Calculations on Ag2Se (space group Pnma) with r2SCAN meta-GGA yield a mean Bader basin volume (Ag) of 18.6 Å³ and a mean Bader basin volume (Se) of 24.0 Å³. Calculations on Pt4Cu3Ga (space group P4/mmm) with r2SCAN meta-GGA yield a mean Bader basin volume (Pt) of 17.3 Å³, a mean Bader basin volume (Cu) of 9.9 Å³ and a mean Bader basin volume (Ga) of 9.8 Å³. With r2SCAN meta-GGA, we obtain for LaAg6Si2 (space group P4/mmm) a mean Bader basin volume (La) of 21.7 Å³, a mean Bader basin volume (Ag) of 18.3 Å³ and a mean Bader basin volume (Si) of 18.4 Å³. With r2SCAN+rVV10, we obtain for Cs2LiRhBr6 (space group P-3m1) a mean Bader basin volume (Cs) of 37.2 Å³, a mean Bader basin volume (Li) of 3.6 Å³, a mean Bader basin volume (Rh) of 14.6 Å³ and a mean Bader basin volume (Br) of 34.8 Å³. Calculations on Ba2PdPtO6 (space group P-3m1) with r2SCAN meta-GGA yield a mean Bader basin volume (Ba) of 24.1 Å³, a mean Bader basin volume (Pd) of 10.9 Å³, a mean Bader basin volume (Pt) of 12.6 Å³ and a mean Bader basin volume (O) of 13.1 Å³. With r2SCAN meta-GGA, we obtain for GaZrSbO6 (space group P42nm) a mean Bader basin volume (Ga) of 7.2 Å³, a mean Bader basin volume (Zr) of 9.9 Å³, a mean Bader basin volume (Sb) of 8.9 Å³ and a mean Bader basin volume (O) of 12.9 Å³. With r2SCAN+U, we obtain for LuPuO4 (space group P4/mmm) a mean Bader basin volume (Lu) of 11.3 Å³, a mean Bader basin volume (Pu) of 14.0 Å³ and a mean Bader basin volume (O) of 11.9 Å³. With r2SCAN+rVV10, we obtain for Rb2AgInCl6 (space group R-3) a mean Bader basin volume (Rb) of 28.6 Å³, a mean Bader basin volume (Ag) of 18.2 Å³, a mean Bader basin volume (In) of 13.5 Å³ and a mean Bader basin volume (Cl) of 30.7 Å³. With r2SCAN meta-GGA, we obtain for CsRu2As2 (space group I4/mmm) a mean Bader basin volume (Cs) of 34.9 Å³, a mean Bader basin volume (Ru) of 18.9 Å³ and a mean Bader basin volume (As) of 24.6 Å³. With r2SCAN+rVV10, we obtain for SrCa2PbS4 (space group Imma) a mean Bader basin volume (Sr) of 18.4 Å³, a mean Bader basin volume (Ca) of 13.5 Å³, a mean Bader basin volume (Pb) of 24.3 Å³ and a mean Bader basin volume (S) of 32.3 Å³. With r2SCAN+U, we obtain for Ca3Cu2O4F2 (space group I4/mmm) a mean Bader basin volume (Ca) of 11.9 Å³, a mean Bader basin volume (Cu) of 9.8 Å³, a mean Bader basin volume (O) of 12.1 Å³ and a mean Bader basin volume (F) of 16.1 Å³. Calculations on Y2RhIrSi4 (space group Amm2) with r2SCAN meta-GGA yield a mean Bader basin volume (Y) of 15.2 Å³, a mean Bader basin volume (Rh) of 21.7 Å³, a mean Bader basin volume (Ir) of 25.9 Å³ and a mean Bader basin volume (Si) of 16.1 Å³.